r²SCAN gives Y3GeN2 [P63/mmc] a heat of formation of -1.53 eV atom⁻¹.
r²SCAN predicts that Ag4Ga3Sc8Sn (001) [P4/mmm, tetragonal] has a γ_surf of 1.59 J m-2.
r2SCAN+rVV10 gives C4IrN4Rh [I4/m, tetragonal] a calculated band gap Eg of 0.00 eV.
r²SCAN predicts that B4BiLu2O12Sc [P1, triclinic] has a crystal density of 5.98 g/cm³, an energy relative to competing phases of 22 meV per atom and a cohesive energy Ec of 6.65 eV atom⁻¹.
r2SCAN+rVV10 gives Ba2LiMg4O24P4TlW2 [C2, monoclinic] a B0 of 84 GPa.
r²SCAN gives the (110) surface of Na3VO4 [Pmn21] a γ_surf of 0.41 J m-2.
r2SCAN+rVV10 predicts that MoTe4W [Pmmn, orthorhombic] has a modulus of rigidity (G) of 31 GPa and a modulus of elasticity of 74 GPa.
r²SCAN predicts that Na2O2Sr [P-3m1, trigonal] has a heat of formation of -2.01 eV atom⁻¹.
r²SCAN gives Cs18O17Ti4 [P-1, triclinic] a magnetization M of 0.00 μB per atom.
r²SCAN predicts that M-YTaO4 [C2/c] has a B0 of 163 GPa.
r²SCAN gives Ba3GaN3 [P6_3/m, hexagonal] an atomic volume of 22.9 A^3/atom.
r2SCAN+U+rVV10 predicts that Tl2Ti2O5 [C2/m] has a magnetization M of 0.00 μB per atom.
r²SCAN predicts that Dy3Sc2Ga3O12 [P1] has a crystal density of 7.36 g/cm³ and an energy relative to competing phases of 79 meV per atom.
r²SCAN gives fluorite-type NiSi2 a heat of formation of -0.35 eV atom⁻¹. In experiments on it, the formation enthalpy is -92.9 kJ/mol (298 K).
DD-r2SCANH with spin-orbit coupling gives As4CdMg [F222, orthorhombic] an Eg^dir − Eg (DD-r2SCANH) of 0.00 eV.
a learned potential, on slabs that it relaxed and DFT didn't gives CsCu2S2TaTe2 [Ama2, orthorhombic] a ⟨γ⟩_Wulff (MLIP-relaxed slabs, not DFT-relaxed) of 0.35 J m-2, an area fraction of the dominant facet family in the Wulff shape (MLIP-relaxed slabs, no DFT relaxation) of 37 %, a Wulff shape flatness (MLIP-relaxed slabs, no DFT relaxation) of 1.72, an elongation of the Wulff construction from slabs optimized with a machine learning interatomic potential but not with DFT of 1.38 and a Wulff shape sphericity (MLIP-relaxed slabs, no DFT relaxation) of 0.85.
r²SCAN gives PdTe8Ti4 [P-3m1, trigonal] a B0 of 45 GPa.
r²SCAN predicts that a neutral N vacancy in Hf13Mo3N16 [Pm-3m] (N-rich) has a formation enthalpy of -0.72 eV.
r²SCAN gives Ba15EuO40Sc16 [Pm, monoclinic] a crystal density of 5.30 g/cm³, an energy relative to competing phases of 26 meV per atom and a cohesive energy Ec of 6.35 eV atom⁻¹.
r²SCAN predicts that Al6Gd5LaO18 [P321, trigonal] has a crystal density of 7.32 g/cm³, an energy relative to competing phases of 12 meV per atom and a cohesive energy Ec of 6.80 eV atom⁻¹.
r2SCAN+rVV10 gives CdZn3CrON4 [P1] a crystal density of 6.02 g/cm³, an energy relative to competing phases of 89 meV per atom and a cohesive energy Ec of 3.69 eV atom⁻¹.
r²SCAN gives α-As2BaZn2 [Pnma, orthorhombic] a heat of formation of -0.82 eV atom⁻¹.
r²SCAN predicts that C4NbTi3 (100) [Pm-3m, cubic] (remark: on the TiC side of (100), next to C and Ti) has a r²SCAN barrier height Eb for dissociative chemisorption of gaseous H2 of 0.56 eV, a kinetic barrier to dissociation of surface-bound H2 with the r2SCAN meta-GGA of 0.69 eV, an ETS for H2 dissociation in r2SCAN of 0.56 eV and a r²SCAN co-adsorption energy of adjacent H2 fragments of 0.48 eV.
r²SCAN predicts that Cu2ScY (110) [Fm-3m, cubic] has a work function φ of 3.31 eV.